First-principles data

O vacancy with added H and OH near the interface of GeO2 on Ge(001), 0.4 Å into the amorphous GeO2 from interface 1 | r2SCAN (remark: one site in one model; a lower structure may be missing; not checked against measurements) | passivation reaction energy (negative if exothermic) exchanging atoms with H2 molecules and O2 molecules (Fermi level at mid-gap of Ge): -3.45 eV | passivation reaction energy (negative if exothermic) from H2O (Fermi level at mid-gap of Ge): -0.97 eV
RuCl4 on CO/Ru(0001) at a precoverage of 7.9 CO/nm², 1.02 nm² cell | RPBE//rev-vdW-DF2 (remark: the same calculation in rev-vdW-DF2 missed its lab check on clean surfaces) | adsorption energy (negative if bound): -0.10 eV
a-InGaO (In:Ga = 1:5), O atom (bonded to 1 In and 2 Ga; to 3 Ga without the defect; 3.14 Å from the defect) at an O vacancy holding one H (charge +1; as H on metal; the missing O was bonded to 1 In and 2 Ga; nearest metals Ga at 1.8 Å, In at 2.3 Å, Ga at 3.0 Å, Ga at 3.6 Å and Ga at 3.7 Å) | LAK on r2SCAN geometries (remark: such values missed their lab check; a learned potential made the glass; includes a lasting rearrangement of the glass; the sign means little, as η is near 1) | quadrupole coupling C_Q of ¹⁷O: 4.18 MHz
free-standing (111) slab of polar orthorhombic (Pca21) Hf0.5Zr0.5O2 with 6 cation layers, polar axis c, Hf and Zr in alternate planes, with 1 × (OH⁻ added on the positive face and H⁺ added on the negative face), doped with 2 Gd for Hf and 1 O vacancy per 45 Å² cell, dopants in the outermost cation layer at the polarization's positive face | r2SCAN on r2SCAN+rVV10 geometries (remark: not checked against measurements; includes a lasting rearrangement of the host) | solution energy (taking up bixbyite Gd2O3 and giving off monoclinic HfO2): -0.918 eV per Gd
shorted ZrO2 FeCAP (Pca21 phase, (001) orientation) with IrAl(110) on both sides, 8 cation planes thick, CsCl-type IrAl strained to fit the film, abrupt single-domain model, polarization counted from cubic fluorite | RPBE on r2SCAN+rVV10 geometries (remark: the same calculation in r2SCAN+rVV10 missed its lab check; includes any change in the interface's bonding) | change in the electron barrier on polarization switching (pointing away from the electrode minus toward it): -0.39 eV
reaction Ir(EtCp)(cod)* + O* → Ir(cyclo[CCH2CH2CHCHCH2CH2CH])(EtCp)* + OH* on Ir(211), cod: 1,5-cyclooctadiene | RPBE//rev-vdW-DF2 (remark: an adsorbate's ring lies on the surface, and has nearly left its metal; the barrier may be far too high, as the path may not begin at the reactant's lowest pose) | activation barrier from the separately adsorbed reactants: 1.24 eV
W substituting for Sc at the coincidence interface of Al3Sc(111) with Ru(0001), one solute atom per 0.87 nm², matched at 3:13 surface cells, rotated by 16.1°, Ru strained by 2.7% and 2.7% | r2SCAN (remark: not checked against measurements; an idealized interface, with no sites tried inside the Ru) | segregation energy from a substitutional site in bulk Al3Sc (negative if bound) (most stable site): -1.27 eV
HfSiO4 in I41/amd, Y on Hf's site next to Y on Hf's site, charge 0, spin 1, about C2h symmetry | HSE06 | net spin on all the Hf atoms: -0.01 electrons | net spin on all the O atoms: 2.06 electrons | net spin on all the Si atoms: -0.03 electrons | net spin on all the Y atoms: -0.02 electrons